Computed values

formula & symmetry & case & method & remark & result \\
\hline
amorphous SiO2 with 4.1 OH per nm² & - & band of the symmetric C-H stretch of CH3 bonded to N (2 modes per cell) at the reacting site before the step O-H* + O-SiMe2(NMe2)* → (O)2SiMe2* + HNMe2 (earlier: SiMe2(NMe2)2 binds at O-H and loses NMe2 as HNMe2), 1.5 nm² cell & rev-vdW-DF2 & such values missed their lab check in r2SCAN+rVV10; one small patch, and a learned potential made the glass & harmonic wavenumber (intensity-weighted mean) 2849 cm-1 \\
4H-silicon carbide & P6$_{3}$mc & N$_{i}$ center, 4H polytype, charge +1, C1 but nearly Cs symmetry, local vibrational mode: the 2nd highest of 3, mostly of atoms other than the defect's N & r2SCAN meta-GGA & may lie within the host's longitudinal optical band & harmonic wavenumber 997 cm-1; harmonic wavenumber (¹³C in place of ¹²C at a C 1.32 Å from the defect's N) 970 cm-1 \\
clean Si(001)-2×1 & - & band of the symmetric stretch of H bonded to two Si (one mode per cell) at the reacting site after the step Si2H6(g) → Si2H5* + H* (at the two atoms of one dimer (bare Si and bare Si)), 2.4 nm² cell & r2SCAN+rVV10 & the product may have lower forms & harmonic wavenumber 1003 cm-1; harmonic wavenumber with D in place of H 720 cm-1 \\
2H-aluminum nitride & - & (H$_{i}$ + Sc$_{Al}$) complex, charge -1, Cs symmetry, local vibrational mode: the highest of 3, mainly a stretch of Sc-H & RPBE at r2SCAN's lattice & - & harmonic wavenumber 1715 cm-1 \\